Computed values

| compound | system | functional | remark | result |
|---|---|---|---|---|
| orthorhombic Hf0.5Zr0.5O2 between W(001) electrodes with 6.0 more O per nm² | W atom (bonded to 1 O at 1.95 Å, 1 N at 2.08 Å and 6 W at 2.72 to 3.32 Å; bonded to the added N; in the electrode's outer plane that the polarization points away from) at N on O's site (1.3 Å outside the electrode's outer plane that the polarization points away from) in a stack | r2SCAN meta-GGA | one small model of the interface; the stack has a lower, rebuilt form | ground-state QTAIM charge of W 0.91 e |
| clean W(110) | surface W atom (bonded to 10 W, and to C of the adsorbate; 0.1 Å above the adsorbate-free surface's top heavy atom; one of 2 alike) beside the adsorbed product of the step Ni(CO)4 → Ni(CO)3* + CO*, coverage 0.88 per nm² | r2SCAN on r2SCAN+rVV10 geometries | the product may have lower forms | ground-state QTAIM charge of W 0.36 e; atoms-in-molecules (AIM) charge on W with the core vacancy present and its charge counted -0.23 e; range of initial-state W 4f7/2 core-level shifts among like atoms (max − min) 0.06 eV |